First-principles data

Task: estimate the r²SCAN+rVV10 result for a two-dimensional (2D) nanosheet of ordered Sn₀.₅Ge₀.₅Bi₂Te₄ (C2/m, no. 12) (1 layer).
Answer: formation energy per atom -0.19 eV/atom

Q: What does DFT (LDA) give for the Ti₂VCN₂(112̄0) surface (P3m1, no. 156) (5.9 Å film) (remark: doubtful: it includes the strain energy of another functional's geometry)?
A: The surface formation energy is 3.36 J/m².

Q: What does rev-vdW-DF2 give for a neutral Nb interstitial in NbWTe4 (P-6m2) (24-atom cell)?
A: The D(E) averaged from about 0.4 eV below to about 0.4 eV above EF is 0.467 states/eV per atom.

Q: What does DFT-PBEsol give for Sc₃GaIn₂N₆ (Pm, no. 6)?
A: The density is 6.323 g/cm3, the ⟨dNN⟩ is 2.203 Å, the unit cell dimension a is 5.472 Å, the unit-cell parameter b is 3.186 Å, the lattice parameter c is 7.810 Å and the β (conventional cell) is 91.01 degrees.

Task: estimate the DFT-PBEsol result for a Sb dopant on a Si site (Sb_Si) (site 5 of 5) in CSi₅ (P6̄m2, no. 187) (1 in 30).
Answer: D(E) averaged from about 0.4 eV below to about 0.4 eV above EF 0.184 states/eV per atom

Task: estimate the DFT (LDA) result for In substituting for Sn in ZrSnTe4 (P-3m1) (1 in 4).
Answer: D(E) averaged from about 0.4 eV below to about 0.4 eV above EF 0.407 states/eV per atom

Task: estimate the DFT-PBE result for a neutral Si-on-Ge antisite (Si_Ge) in Si₃GeSn₂ (P3m1, no. 156) (24-atom cell).
Answer: D(E) averaged from about 0.4 eV below to about 0.4 eV above EF 0.089 states/eV per atom

Q: What does DFT-PBE give for Si substituting for Ga (site 1 of 2) in Al3GaN4 (P3m1) (25% Si) (remark: doubtful)?
A: The total spin magnetic moment of the cell is 0.130 Bohr magnetons and the largest single-site spin moment (m_max) is 0.022 Bohr magnetons.